## Ag8BC3 [Pm-3m]
PET-OMAD-S (machine-learned potential) results
remark: doubtful: the cell and its end members may not have kept one structure
energy relative to the composition-weighted average of Ag2B and Ag2C in their Fm-3m forms: -8.263 meV per atom